At the DFT-r2SCAN level, AlTi8C4 (P63/mmc, hexagonal) shows an atomic volume of 13.4 A^3/atom.